First-principles data

Pd5Pb3 (C2/c), r2SCAN structure, axes c < b < a | r²SCAN + spin-orbit coupling + Boltzmann transport with a constant mean free path (remark: the same calculation in r2SCAN missed its lab check) | ordinary Hall effect (OHE) coefficient averaged over orientations at 295 K (weak field, negative for electrons): 1.82 ×10⁻¹⁰ m³/C
β-magnesium silver antimonide, r2SCAN structure | HSE06 + Boltzmann transport with a constant relaxation time (remark: the same calculation in r2SCAN missed its lab check on Hall coefficients for a constant mean free path) | 295 K ordinary Hall coeff. (low field, B along a, − for electrons, + for holes): 11.7 ×10⁻¹⁰ m³/C | ordinary part of the weak-field Hall coefficient at 295 K for H//c (RH < 0 if electron-like): 5.10 ×10⁻¹⁰ m³/C | ordinary Hall effect (OHE) coefficient averaged over orientations at 295 K (weak field, negative for electrons): 9.50 ×10⁻¹⁰ m³/C
CsCl-type PdCa (Pm-3m, cubic), r2SCAN structure | r²SCAN + Boltzmann transport with a constant relaxation time (remark: this method missed its lab check on Hall coefficients for a constant mean free path) | ordinary Hall coefficient R0 in the weak-field limit at 295 K (negative for electron-like carriers): -4.03 ×10⁻¹⁰ m³/C
Rh3Y2Ge (R-3m, rhombohedral), r2SCAN structure | r²SCAN + spin-orbit coupling + Boltzmann transport with a constant relaxation time (remark: the same calculation in r2SCAN missed its lab check on Hall coefficients for a constant mean free path; so anisotropic that a polycrystal's value can lie far from the mean) | 295 K ordinary Hall coeff. (low field, B along a, − for electrons, + for holes): -1.50 ×10⁻¹⁰ m³/C | ordinary part of the weak-field Hall coefficient at 295 K for H//c (RH < 0 if electron-like): 3.00 ×10⁻¹⁰ m³/C | ordinary Hall effect (OHE) coefficient averaged over orientations at 295 K (weak field, negative for electrons): -0.004 ×10⁻¹⁰ m³/C
D022 vanadium trialuminide (I4/mmm, tetragonal), r2SCAN structure | PBEsol + Boltzmann transport with a constant mean free path (remark: the same calculation in r2SCAN missed its lab check; the mean Hall coefficient's sign depends on the scattering that is assumed) | 295 K ordinary Hall coeff. (low field, B along a, − for electrons, + for holes): -9.42 ×10⁻¹⁰ m³/C | ordinary part of the weak-field Hall coefficient at 295 K for H//c (RH < 0 if electron-like): 58.9 ×10⁻¹⁰ m³/C | ordinary Hall effect (OHE) coefficient averaged over orientations at 295 K (weak field, negative for electrons): 13.4 ×10⁻¹⁰ m³/C
Ti2ZrO (Cmmm, orthorhombic), r2SCAN structure, axes c < a < b | r²SCAN + Boltzmann transport with a constant mean free path (remark: this method missed its lab check; the mean Hall coefficient's sign depends on the scattering that is assumed; the bands' parts of the mean Hall coefficient nearly cancel, so unequal scattering could change even its sign) | 295 K ordinary Hall coeff. (low field, B along a, − for electrons, + for holes): 0.750 ×10⁻¹⁰ m³/C | ordinary Hall effect (OHE) coefficient in a weak b-axis magnetic field at 295 K (negative for electrons): 1.08 ×10⁻¹⁰ m³/C | ordinary part of the weak-field Hall coefficient at 295 K for H//c (RH < 0 if electron-like): -2.28 ×10⁻¹⁰ m³/C | ordinary Hall effect (OHE) coefficient averaged over orientations at 295 K (weak field, negative for electrons): -0.149 ×10⁻¹⁰ m³/C
YNi2B2 (C2/c), r2SCAN structure, axes b < c < a | HSE06 + Boltzmann transport with a constant relaxation time (remark: the same calculation in r2SCAN missed its lab check on Hall coefficients for a constant mean free path; so anisotropic that a polycrystal's value can lie far from the mean) | ordinary Hall effect (OHE) coefficient averaged over orientations at 295 K (weak field, negative for electrons): 1.37 ×10⁻¹⁰ m³/C
NiNbB (Cmcm, orthorhombic), r2SCAN structure, axes c < a < b | LAK + Boltzmann transport with a constant relaxation time (remark: the same calculation in r2SCAN missed its lab check on Hall coefficients for a constant mean free path; the mean Hall coefficient's sign depends on the scattering that is assumed; so anisotropic that a polycrystal's value can lie far from the mean) | 295 K ordinary Hall coeff. (low field, B along a, − for electrons, + for holes): 0.429 ×10⁻¹⁰ m³/C | ordinary Hall effect (OHE) coefficient in a weak b-axis magnetic field at 295 K (negative for electrons): -1.25 ×10⁻¹⁰ m³/C | ordinary part of the weak-field Hall coefficient at 295 K for H//c (RH < 0 if electron-like): -0.986 ×10⁻¹⁰ m³/C | ordinary Hall effect (OHE) coefficient averaged over orientations at 295 K (weak field, negative for electrons): -0.601 ×10⁻¹⁰ m³/C